GaN, layered hexagonal, buckling suppressed by constraint, cation-site dopants Be (4.17%) and Si (4.17%), stress-free, one quasi-random Ga44Be2Si2N48 cell
functional: r²SCAN+rVV10
CN_eff(Ga): 3.5
average length of bonds to Ga: 1.929 Å
CN_eff(Be): 3.0
average length of bonds to Be: 1.728 Å
CN_eff(Si): 3.5
average length of bonds to Si: 1.784 Å

GaN, layered hexagonal, buckling suppressed by constraint, cation-site dopants Sr (8.33%) and Ge (8.33%), stress-free, one quasi-random Ga40Sr4Ge4N48 cell
functional: r²SCAN+rVV10
CN_eff(Ga): 3.7
average length of bonds to Ga: 1.965 Å
CN_eff(Sr): 4.7
average length of bonds to Sr: 2.354 Å
CN_eff(Ge): 4.6
average length of bonds to Ge: 1.962 Å